Calculations on the initial uptake of HfCl4 with no inhibitor on bare Ta(110) as against amorphous SiO2 with 4.1 × 10¹⁴ OH/cm² (precursor partial pressure 10 Pa) with transition-state theory on r²SCAN+rVV10 (no better than guessing on published processes) (remark: this method missed its lab check on sticking probabilities; first steps on ideal surfaces, not a film's selectivity; one patch of a glass that a learned potential made; the slab has a lower form; this approach missed its lab check on selectivity; uptake on Ta(110) may be too high) yield a log10 of the uptake rate on Ta(110) over that on SiO2 (150 °C) of 0.0, a log10 of the uptake rate on Ta(110) over that on SiO2 (250 °C) of 0.0 and a log10 of the uptake rate on Ta(110) over that on SiO2 (350 °C) of 0.0.